{"formula": "LiSrN", "sg": "P42/mmc", "xc": "HSE06, on r2SCAN's cells", "rate of change of the HSE06 band gap with pressure [meV per GPa]": 16.2, "volume deformation potential aV of the HSE06 bandgap [eV]": -0.94}
{"formula": "Ho3ScO6", "sg": "R-3", "xc": "HSE06, on r2SCAN+rVV10's cells", "remark": "4f levels left out", "rate of change of the HSE06 band gap with pressure [meV per GPa]": 33.9, "HSE06 band gap volume deformation potential [eV]": -5.64}
{"formula": "Ba2ZnN2", "sg": "I4/mmm", "xc": "HSE06, on r2SCAN's cells", "rate of change of the HSE06 band gap with pressure [meV per GPa]": -38.1, "volume deformation potential aV of the HSE06 bandgap [eV]": 2.18}
{"formula": "Sr2ZnN2", "sg": "I4/mmm", "xc": "HSE06, on r2SCAN's cells", "rate of change of the HSE06 band gap with pressure [meV per GPa]": 21.4, "volume deformation potential aV of the HSE06 bandgap [eV]": -1.53}
{"formula": "BiNb2O6F", "sg": "Imma", "xc": "HSE06, on r2SCAN's cells", "rate of change of the HSE06 band gap with pressure [meV per GPa]": 16.8, "volume deformation potential aV of the HSE06 bandgap [eV]": -2.27}